First-principles data

## Mo in place of one Si atom 2.5 Å below the Si-terminated tetragonal WSi2(112) surface
BEEF-vdW on rescaled rev-vdW-DF2 geometries results
remark: the same calculation in rev-vdW-DF2 missed its lab check on pure metals
formation energy of substitutional Mo on the Si site (referenced to the elemental solids): 1.79 eV
ΔE_seg (this site minus the equivalent site at 4.4 Å depth): -0.27 eV

## Si (space group Fd-3m), slip by 1/6[11-2] on (111), in the glide set, under 2% compressive biaxial strain in the plane
DFT (r2SCAN) results
remark: not checked against measurements
γus (normal relaxation only): 1985 mJ/m²
normalized displacement at the GSFE curve maximum, with atoms relaxed only normal to the fault plane: 0.5
theoretical shear strength from the maximum slope of the γ-surface slip path, with relaxation only perpendicular to the slip plane: 30.08 GPa
generalised stacking fault energy at complete slip, with relaxation restricted to the normal direction: 29.7 mJ/m²

## ZnInGaO4 (space group R3m), Li on Ga's site, ordered model, charge -2
DFT (PBEsol) results
remark: its small supercell probably lowers the symmetry
shortest Li–O distance around Li (×3): 2.00 Å
Li–O bond-stretching force constant (3 nearest O neighbours): 1.0 eV/Å²
d(Li–O) for the 4th nearest O atom: 2.03 Å
k_stretch(Li–O) for the 4th nearest O: 0.7 eV/Å²
d(Li–O) for the 5th nearest O atom: 2.17 Å
k_stretch(Li–O) for the 5th nearest O: -0.3 eV/Å²

## amorphous multicomponent oxide with In, Ga and Zn cations in a mole ratio of 2:1:2, Zn atom (bonded to 4 O; 3.49 Å from the defect) at an O vacancy holding two H (charge +2; as one H on metal and a hydroxyl; the missing O was bonded to 1 In, 1 Ga and 2 Zn; nearest metals Zn at 1.8 Å, Zn at 2.0 Å, Ga at 2.2 Å, In at 2.9 Å and Zn at 3.3 Å)
DFT (r2SCAN) results
remark: such values missed their lab check; a learned potential made the glass; the sign means little, as η is near 1
⁶⁷Zn NMR quadrupolar coupling parameter C_Q: -27.4 MHz
electric field gradient asymmetry parameter: 0.97

## gas-phase dissociation MoMeCl → MoCl + CH3
PBE0-D3(BJ)//ωB97X-D3(BJ) results
remark: not checked against measurements
bond strength (BDE, 0 K): 2.29 eV

## amorphous In-Ga-Zn oxide (In:Ga:Zn = 1:3:2), O atom (neighbours Ga at 1.84 Å (which has 4 O), Ga at 1.88 Å (3 O), Zn at 2.00 Å (4 O); 2.92 Å from the defect) at an O vacancy (charge +1; the missing O was bonded to 2 Ga and 2 Zn; nearest metals Zn at 1.6 Å, Ga at 1.8 Å, Ga at 2.3 Å, Zn at 2.4 Å and Ga at 3.4 Å)
HSE06 on r2SCAN geometries results
remark: a learned potential made the glass; this form is never the stable one in HSE06
local s spin magnetization inside the PAW sphere: 0.007 electrons
on-site p spin magnetisation within the PAW radius: 0.051 electrons

## amorphous multicomponent oxide with In, Ga and Zn cations in a mole ratio of 3:1:2, H atom (neighbours Zn at 1.71 Å (which has 3 O), In at 2.07 Å (5 O); nearest O at 2.64 and 2.65 Å) at an O vacancy holding one H (charge +1; as H on metal; the missing O was bonded to 2 In, 1 Ga and 1 Zn; nearest metals Zn at 2.0 Å, In at 2.1 Å, Ga at 2.3 Å, In at 2.5 Å and Zn at 3.2 Å)
LAK on r2SCAN geometries results
remark: such values missed their lab check, which had only other elements; a learned potential made the glass
²H quadrupolar coupling constant (C_Q): 0.033 MHz
electric field gradient asymmetry parameter: 0.68

## amorphous multicomponent oxide with In, Ga and Zn cations in a mole ratio of 1:4:1, O atom (bonded to 2 In and 2 Ga at 1.95 to 2.29 Å), undefected host, quenched structure no. 2
LAK on r2SCAN geometries results
remark: such values missed their lab check; a learned potential made the glass
¹⁷O quadrupole coupling C_Q (eQV_zz/h): -2.55 MHz